{"compound": "Fe_6 cluster on monolayer WSe2", "system": "most stable isomer not lying flat on the surface", "method": "r²SCAN+rVV10", "shortest Fe-Fe distance within the cluster [Å]": 2.29, "shortest distance to a surface Se atom [Å]": 2.36, "net Bader charge on the cluster [e]": 0.88, "net Hirshfeld spin moment on the cluster [μB]": 18.1, "adhesion energy against the free cluster frozen in this shape (positive if bound) [eV]": 2.14}
{"compound": "Fe5/Ru(0001)", "system": "most stable of the structures adsorbed flat", "method": "r²SCAN+rVV10", "remark": "its magnetic state differs between methods", "shortest Fe-Fe distance within the cluster [Å]": 2.57, "shortest distance to a surface Ru atom [Å]": 2.41, "net Bader charge on the cluster [e]": 1.40, "net Hirshfeld spin moment on the cluster [μB]": 16.6, "adhesion energy against the free cluster frozen in this shape (positive if bound) [eV]": 15.01}